formula & space group & system & theory & remark & surface energy σ [J/m2] \\
\hline
CaMgGe & F$\bar{4}$3m & (110)-oriented surface, 14.4 Å thick & DFT (r2SCAN) & - & 0.8 \\
L12 LaSn3 & Pm-3m & (111) surface, 5.5 Å film & PW91 & doubtful: it includes the strain energy of another functional's geometry & 0.5 \\
LaAlGe (lanthanum aluminum germanide) & I4$_{1}$md & (110)-oriented surface, 6.2 Å thick & DFT-PBE & - & 0.9 \\
Fe$_{3}$CoPdNi & Amm2 & (010)-oriented surface, 7.4 Å thick & r2SCAN+rVV10 & doubtful: it includes the strain energy of another functional's geometry & 2.6 \\
InGaS3 & C2/m & (110) surface, 11.0 Å film & WC & doubtful: it includes the strain energy of another functional's geometry & 0.6 \\
Mn$_{2}$RuPtP$_{2}$ & Pmn2$_{1}$ & (100)-oriented surface, 7.3 Å thick & PET-OMat-S (machine-learned potential) & - & 1.3 \\
Nb$_{5}$Te$_{4}$ & I4/m & (001)-oriented surface, 3.6 Å thick & DFT (r2SCAN) & doubtful: it includes the strain energy of another functional's geometry & 1.1 \\
Si$_{2}$CGe & R3m & (11$\bar{2}$0)-oriented surface, 6.8 Å thick & SevenNet-l3i5 (machine-learned potential) & - & 0.8 \\
SnO2 & P3221 & (0001) surface, 10.4 Å film & PBE+D3(BJ) & doubtful: it includes the strain energy of another functional's geometry & 0.8 \\
TaNbAs$_{2}$ & Imm2 & (010)-oriented surface, 6.9 Å thick & DFT (LDA) & doubtful: it includes the strain energy of another functional's geometry & 2.6 \\
In2PAs & P3m1 & (11-20) surface, 10.7 Å film & PET-OMat-S (machine-learned potential) & - & 0.4 \\
CoCu$_{2}$ & I4/mmm & (110)-oriented surface, 8.7 Å thick & MEAM (force field) & - & 1.6 \\